An O atom (neighbours In at 2.01 Å (which has 5 O), In at 2.12 Å (4 O), In at 2.15 Å (6 O); 3.02 Å from the defect) at an O vacancy (charge 0; the missing O was bonded to 3 In and 1 Ga; nearest metals In at 1.8 Å, Ga at 1.9 Å, In at 2.6 Å, In at 3.4 Å and In at 3.6 Å) in amorphous mixed oxide of indium, gallium and zinc in the atomic proportions 2:1:1 was studied in LAK with a full core hole on r2SCAN geometries (remark: such values missed their lab check; a learned potential made the glass), where its change in oxygen K-edge X-ray absorption onset energy from that of the same atom without the defect equals -0.75 eV and its shift of the intensity-weighted mean energy of the O K-edge absorption vs. the same atom with the defect absent equals 0.02 eV. An O atom (neighbours Ga at 1.89 Å (which has 5 O), In at 2.12 Å (5 O), In at 2.34 Å (6 O), In at 2.42 Å (4 O); 2.52 Å from the defect) at an O vacancy (charge 0; the missing O was bonded to 2 In, 1 Ga and 1 Zn; nearest metals In at 1.9 Å, Ga at 2.2 Å, Zn at 2.4 Å, In at 2.8 Å and Ga at 3.5 Å) in amorphous mixed oxide of indium, gallium and zinc in the atomic proportions 2:3:1 was studied in r2SCAN with half a core hole (remark: such values missed their lab check; a learned potential made the glass), where its change in oxygen K-edge X-ray absorption onset energy from that of the same atom without the defect equals -0.12 eV and its shift of the intensity-weighted mean energy of the O K-edge absorption vs. the same atom with the defect absent equals -0.54 eV. An O atom (neighbours Zn at 1.95 Å (which has 4 O), In at 2.10 Å (5 O), In at 2.20 Å (5 O), In at 2.37 Å (6 O); 1.8 Å from the defect) at an O vacancy (charge +2; the missing O was bonded to 2 In and 2 Zn; nearest metals Zn at 1.8 Å, Zn at 2.0 Å, In at 2.4 Å, In at 2.4 Å and Ga at 3.1 Å) in amorphous mixed oxide of indium, gallium and zinc in the atomic proportions 5:1:3 was studied in r2SCAN with a full core hole (remark: such values missed their lab check; a learned potential made the glass; includes a lasting rearrangement of the glass), where its change in oxygen K-edge X-ray absorption onset energy from that of the same atom without the defect equals 0.21 eV and its shift of the intensity-weighted mean energy of the O K-edge absorption vs. the same atom with the defect absent equals 0.08 eV. Within r2SCAN with a full core hole, an O atom (of a hydroxyl; neighbours In at 2.23 Å (which has 6 O), In at 2.30 Å (6 O), In at 2.48 Å (6 O); H at 0.974 Å; 0.97 Å from the defect) at interstitial H (charge +1; as a hydroxyl; nearest metals In at 2.6 Å, Zn at 2.7 Å, In at 2.8 Å, In at 2.8 Å and Ga at 2.9 Å) in amorphous In-Ga-Zn oxide (In:Ga:Zn = 5:1:6) (remark: such values missed their lab check; a learned potential made the glass) is found to have a change in oxygen K-edge X-ray absorption onset energy from that of the same atom without the defect of 2.02 eV and a shift of the intensity-weighted mean energy of the O K-edge absorption vs. the same atom with the defect absent of 0.84 eV.